Simulation summary

We ran ωB97M-V//ωB97X-D3(BJ) on the gas-phase dissociation C2H5Br⁺ → C2H5⁺ + Br (parent molecule: bromoethane) (remark: not checked against measurements) and found that its reaction energy for dissociation at 0 K is 0.79 eV.

When removal of one neutral fluorine atom from CF3CHO⁺ in vacuum to leave CF2CHO⁺ (parent molecule: trifluoroacetaldehyde) is calculated with ωB97M-V//ωB97X-D3(BJ) (remark: not checked against measurements), the reaction energy for dissociation at 0 K is 2.95 eV.

We ran ωB97M-V//ωB97X-D3(BJ) on the gas-phase dissociation SbCl2(NHMe)⁺ → SbCl(NHMe)⁺ + Cl (remark: not checked against measurements; the ion is at best metastable) and found that its reaction energy for dissociation at 0 K is 1.89 eV.

We ran ωB97M-V//ωB97X-D3(BJ) on the gas-phase dissociation HfF(NMe2)2⁻ → HfF(NMe2)⁻ + NMe2 (remark: not checked against measurements) and found that its reaction energy for dissociation at 0 K is 3.77 eV.

When gas-phase AsH3 elimination from In(AsH3)⁺ leaving bare In⁺ is calculated with ωB97M-V//ωB97X-D3(BJ) (remark: not checked against measurements), the reaction energy for dissociation at 0 K is 0.53 eV.

When anion fragmentation (MgCl(NH2)⁻ → MgCl + NH2⁻, gas phase) is calculated with ωB97M-V//ωB97X-D3(BJ) (remark: not checked against measurements), the reaction energy for dissociation at 0 K is 3.42 eV.

When the gas-phase dissociation SeO2Br2⁺ → SeO2Br + Br⁺ is calculated with ωB97M-V//ωB97X-D3(BJ) (remark: not checked against measurements; the ion is at best metastable), the reaction energy for dissociation at 0 K is 2.08 eV.

When S atom loss from gas-phase CrS2⁻ to give CrS⁻ is calculated with ωB97M-V//ωB97X-D3(BJ) (remark: not checked against measurements; the double hybrid and the other functionals disagree; spin-contaminated), the reaction energy for dissociation at 0 K is 4.77 eV.

When the gas-phase dissociation ZnMe(NHMe)⁺ → ZnMe + NHMe⁺ (rearranged) is calculated with ωB97M-V//ωB97X-D3(BJ) (remark: not checked against measurements), the reaction energy for dissociation at 0 K is 1.34 eV.

When the gas-phase dissociation SbCl2(OMe)⁻ → SbCl(OMe) + Cl⁻ is calculated with ωB97M-V//ωB97X-D3(BJ) (remark: not checked against measurements), the reaction energy for dissociation at 0 K is 1.44 eV.

We ran ωB97M-V//ωB97X-D3(BJ) on removal of one neutral fluorine atom from RuF(CO)2⁺ in vacuum to leave Ru(CO)2⁺ (remark: not checked against measurements; a ground state's spin is unsure) and found that its reaction energy for dissociation at 0 K is 3.10 eV.

When the gas-phase dissociation ZnH(NMe2)⁻ → Zn(NMe2)⁻ + H is calculated with ωB97M-V//ωB97X-D3(BJ) (remark: not checked against measurements; the ion is at best metastable), the reaction energy for dissociation at 0 K is 1.85 eV.

We ran ωB97M-V//ωB97X-D3(BJ) on the unimolecular gas-phase decomposition of the rearranged Hf(O)H monocation to HfO⁺ + H (remark: not checked against measurements) and found that its reaction energy for dissociation at 0 K is 2.84 eV.

When the gas-phase dissociation CH2=CMeCOOMe⁺ → CH3C(CH2)CO2 + CH3⁺ (parent molecule: methyl methacrylate) is calculated with ωB97M-V//ωB97X-D3(BJ) (remark: not checked against measurements), the reaction energy for dissociation at 0 K is 4.10 eV.

We ran ωB97M-V//ωB97X-D3(BJ) on the gas-phase dissociation PtCl2(CO)2⁺ → PtCl2(CO)⁺ + CO (remark: not checked against measurements) and found that its reaction energy for dissociation at 0 K is 1.90 eV.

When the gas-phase dissociation CH2SiH3⁻ → SiH3 + CH2⁻ (parent molecule: silylmethyl radical) is calculated with ωB97M-V//ωB97X-D3(BJ) (remark: not checked against measurements), the reaction energy for dissociation at 0 K is 4.59 eV.